First-principles data

CdAt2 [#122]
functional: GGA-PBEsol
energy of formation: -0.58 eV/atom

SnSi5C6 [#115]
functional: r²SCAN
energy of formation: -0.11 eV/atom

LiZrRuP [#216]
functional: GGA-PBEsol
energy of formation: -0.67 eV/atom

IrPd3Al4 [P4/mmm]
functional: BLYP
remark: doubtful: it includes the strain energy of another functional's geometry
energy of formation: -0.83 eV/atom

MgSnBi2 [#122]
functional: r²SCAN+rVV10
energy of formation: -0.03 eV/atom

Y3AgZn3Si2 [#189]
functional: vdW-DF-cx
remark: doubtful: it includes the strain energy of another functional's geometry
energy of formation: -0.62 eV/atom

K2Na2ZrS3Se [Cm]
functional: r²SCAN
energy of formation: -1.53 eV/atom

Ga3Al2P2Sb3 [R3m]
functional: PET-MAD-S 1.6 (machine-learned potential)
energy of formation: -0.31 eV/atom

AuGaI4 [#82]
functional: LDA
remark: doubtful: it includes the strain energy of another functional's geometry
energy of formation: -0.61 eV/atom

NaAuO2 (sodium aurate) [#12]
functional: GGA-PBEsol
energy of formation: -0.84 eV/atom

Ti2WC2Si [P-6m2]
functional: r²SCAN+D3(BJ)-ATM
energy of formation: -0.70 eV/atom

MnZnGa [#129]
functional: GGA-PBEsol
energy of formation: 0.01 eV/atom

La2Ru3Co [#166]
functional: SevenNet-l3i5 (machine-learned potential)
energy of formation: -0.12 eV/atom

Au2SiTe3 [#36]
functional: vdW-DF-cx
energy of formation: 0.17 eV/atom

SrZnO2 [Cmcm]
functional: r²SCAN
energy of formation: -2.35 eV/atom

NbZr2S3Te3 [#8]
functional: rVV10
energy of formation: -1.07 eV/atom